DFT results

Compound  Space group  Case  Method  Remark  Result
monoclinic zirconium dioxide  P21/c, #14  F_O–Ga_Zr complex, charge -1, spin 1/2, on the O site with 3 Zr at a mean 2.09 Å, about C1 symmetry  HSE06  this charge is never the stable one  net spin on all the F atoms 0.05 electrons; net spin on all the Ga atoms 0.49 electrons; net spin on all the O atoms 0.34 electrons; net spin on all the Zr atoms 0.12 electrons
2H-tungsten disulphide  P63/mmc, #194  C_S defect, 2H polytype, at the measured lattice, charge -1, C3v symmetry, local vibrational mode: the highest of 2, 2-fold degenerate  r2SCAN  -  share of the mode's kinetic energy (on the defect's C) 0.96